compound & symmetry & theory & calculated bandgap energy [eV] \\
\hline
AlZn$_{12}$MgLiGeF$_{32}$ & P1 & HSE & 4.93 \\
Zn6Ga11Al3Ge6N26 & P3 & HSE & 2.87 \\
Be$_3$CdSe$_4$ & I$\bar{4}$2m & HSE & 3.54 \\
BaSrC3 & P21/m & HSE & 1.00 \\
GaLiGe$_3$P$_4$ & P2$_1$/m & HSE & 0.30 \\
ThZnAsN & P4/nmm & r²SCANh & 1.18 \\
NiCoTaTe2 & Pnma & r²SCAN+rVV10 & 0.00 \\
Mo$_4$SnBa$_3$O$_{16}$ & C2 & r²SCAN & 3.32 \\